{"formula": "WTiO4", "sg": "Cmmm, orthorhombic", "xc": "PBEsol", "first-shell W bond distance (max.) [Å]": 2.013}
{"formula": "WMoSe2Te2", "sg": "Imm2, orthorhombic", "case": "+2% [001] uniaxial strain", "xc": "PBE+D3(BJ)", "first-shell W bond distance (max.) [Å]": 2.733, "average lateral strain [%]": -0.346}
{"formula": "W2MoO9", "sg": "Cmmm, orthorhombic", "xc": "PBE", "first-shell W bond distance (max.) [Å]": 1.921}
{"formula": "W2Mo2S7Se", "sg": "Pm, monoclinic", "case": "-1% [010] uniaxial strain", "xc": "PBE+D3(BJ)", "first-shell W bond distance (max.) [Å]": 2.524, "average lateral strain [%]": 0.172}
{"formula": "W2MoReS8", "sg": "Imm2", "case": "-1.2% uniaxial strain along [100]", "xc": "PBE+D3(BJ)", "first-shell W bond distance (max.) [Å]": 2.413, "average lateral strain [%]": 0.266}
{"formula": "WSTe", "sg": "Pm, monoclinic", "case": "-2% [010] uniaxial strain", "xc": "r2SCAN+D3(BJ)", "first-shell W bond distance (max.) [Å]": 2.905, "average lateral strain [%]": 0.609}
{"formula": "WMo2N3", "sg": "C2/m, monoclinic", "case": "+1.2% [001] uniaxial strain", "xc": "PBEsol", "first-shell W bond distance (max.) [Å]": 2.167, "average lateral strain [%]": -0.328}
{"formula": "VW3", "sg": "Cmmm, orthorhombic", "case": "(010) in-plane biaxial strain of +0.8%", "xc": "r2SCAN", "first-shell W bond distance (max.) [Å]": 3.164, "strain along the (010) plane normal [%]": -0.766}